With DFT-r2SCAN, we obtain for an O atom (bonded to 1 In and 2 Ga; 3.46 Å from the defect) at interstitial H (charge -1; as H on metal; nearest metals Zn at 1.7 Å, Ga at 1.9 Å, In at 3.0 Å, In at 3.3 Å and Zn at 3.4 Å) in a-InGaZnO4 (remark: not checked against measurements; a learned potential made the glass; usually not the lowest form at this charge; without the cell's charged background, about 0.2 eV higher per unit of positive charge; with the core hole its sign may differ) an initial-state O 1s binding-energy shift (relative to its element's mean in the defect-free film) of -0.24 eV and an initial-state O 1s binding-energy shift (relative to the same atom without the defect) of 0.04 eV.